DFT results

VASP (mBJ) gives 3C-BP (20 µm thick, doping 2e15 cm⁻³) (remark: an upper limit) a log10 of the tunnelling current at breakdown of -20 A/cm².
Quantum ESPRESSO (PBE) gives a 8-micron film of 2H SiC doped to a level of 2 x 10^15 per cm³ (remark: an upper limit) a log10 of the tunnelling current at breakdown of -20 A/cm².